pyrite-type PtP2 (Pa-3) | r2SCAN | enthalpy of formation: -0.79 eV atom⁻¹
CuGaTeS (Cc) | r2SCAN | enthalpy of formation: -0.49 eV atom⁻¹
cubic perovskite CsCaBr3 (Pm-3m) | r²SCAN+rVV10 | enthalpy of formation: -2.25 eV atom⁻¹
cubic perovskite KMgF3 | r2SCAN | enthalpy of formation: -3.58 eV atom⁻¹
LiEu(SO4)2 (P-4n2) | r2SCAN | enthalpy of formation: -1.96 eV atom⁻¹
Ca2Pd3O8 (R-3m) | r2SCAN | enthalpy of formation: -1.43 eV atom⁻¹
barium iron arsenide BaFe2As2 (I4/mmm) | r2SCAN | enthalpy of formation: -0.68 eV atom⁻¹
lithium manganese fluoride Li2MnF6 (P-3m1) | r²SCAN+U | enthalpy of formation: -2.86 eV atom⁻¹
tetragonal La2CoO4 (I4/mmm) | r²SCAN+U | enthalpy of formation: -3.02 eV atom⁻¹
glaserite-type K3ScV2O8 | r2SCAN | enthalpy of formation: -2.79 eV atom⁻¹
Cs2CeI2Br4 (I4/mmm) | r²SCAN+rVV10 | enthalpy of formation: -1.85 eV atom⁻¹
MgSiAsP (I212121) | r2SCAN | enthalpy of formation: -0.47 eV atom⁻¹